Computed values

crystal & space group & system & functional & remark & equilibrium activation energy of diffusion by Al vacancies, from its most stable site (Ni-rich) [eV] & equilibrium activation energy of diffusion by Al vacancies, from its most stable site (Al-rich) [eV] \\
\hline
Al$_3$Ni$_2$ & P-3m1, No. 164 & Hf impurity, chemical-potential range limited by precipitation of the pure elements or by vacancies forming spontaneously, without other compounds as competing phases & RPBE on r2SCAN geometries & the same calculation in r2SCAN missed its lab check; this route is in doubt & 2.28 & 3.27 \\